When CaBeSe2 [Fdd2] is calculated with HSE06, the computed band gap is 3.1 eV.

We ran HSE06 on Ag2ZnGeTe4 [I-4] and found that its computed band gap is 0.9 eV.

We ran r²SCAN on TaCoB2 [Pnma] and found that its computed band gap is 0.0 eV.

We ran r²SCAN on CaIr2P2 [P3221] and found that its computed band gap is 0.5 eV.